Calculated properties

ordered Al1.25In0.75O3 (P1, No. 1) / PBE+D3(BJ) (remark: doubtful: it includes the strain energy of another functional's geometry) / energy of mixing from In2O3 and Al2O3 in the Pbcn structure 21.55 meV/atom